a-InGaZnO₄ at a low density of 4.75 g/cm³, O atom (bonded to 2 In and 2 Zn; 3.55 Å from the defect) at an O vacancy (charge +2; the missing O was bonded to 1 In, 1 Ga and 1 Zn; nearest metals Zn at 2.3 Å, In at 3.3 Å, Ga at 3.3 Å and In at 3.6 Å) by r2SCAN (remark: not checked against measurements; a learned potential made the glass; without the cell's charged background, about 0.2 eV higher per unit of positive charge; with the core hole its sign may differ) -> O 1s binding energy shift in the initial-state approximation, relative to the O mean in the pristine film 0.49 eV, O 1s BE shift (initial state only, same atom, defective minus pristine) 0.21 eV